Compound, Symmetry, Method, Enthalpy of formation [eV atom⁻¹]
Pd3Nb, P6_3/mmc, GGA-PBEsol, -0.44